According to r2SCAN ΔSCF, an O atom (neighbours Ga at 1.87 Å (which has 4 O), Zn at 1.95 Å (3 O), Zn at 2.05 Å (4 O), In at 2.38 Å (6 O); 3.64 Å from the defect) at an O vacancy holding one H (charge -1; as H on metal; the missing O was bonded to 1 Ga and 2 Zn; nearest metals Ga at 1.8 Å, Zn at 2.1 Å, Zn at 2.6 Å, In at 2.9 Å and Ga at 3.1 Å) in InGaZnO₄ in a low-density amorphous state at 5.53 g/cm³ (remark: not checked against measurements; a learned potential made the glass; the structure isn't a minimum in HSE06; it may ionize in a larger cell; metals trap two of the electrons, and in HSE06 such forms are almost never as stable as charge +1; includes a lasting rearrangement of the glass; without the cell's charged background, about 0.2 eV higher per unit of positive charge) has a core-level O 1s binding-energy shift (relative to its element's mean in the defect-free film) of 0.43 eV.